Formula	Space group	Method	Remark	net magnetic moment μ [Bohr magnetons per atom]
Y3ScO6 (yttrium scandium oxide)	R-3, #148	HSE06 hybrid DFT	-	0.00
Ba3Ni2	P-6m2	r2SCAN meta-GGA	-	0.27
Ag2BiNi2(AsO4)3	I41/acd, #142	r2SCAN+U	the magnetic order is undecided	0.20
MnZr(BO3)2	R-3, #148	r2SCAN+U	-	0.00
Fe3CoSi4	P31	r2SCAN meta-GGA	-	0.39
PtHfO4 (platinum hafnium oxide)	Pmn21, #31	r2SCAN meta-GGA	-	0.00
Ti2O3	Pbcn	r2SCAN+U	-	0.00
YNiO3 (yttrium nickel oxide)	P21/c, #14	r2SCAN+U	-	0.20
Pd2SeI2	I41/amd, #141	r2SCAN meta-GGA	-	0.00
KBiO3 (potassium bismuth oxide)	R-3c, #167	r2SCAN meta-GGA	-	0.00
Pb2GeTa4O13	P21, #4	r2SCAN meta-GGA	-	0.00
Zr-Tc compound Zr8Tc	C2/m, #12	r2SCAN meta-GGA	-	0.00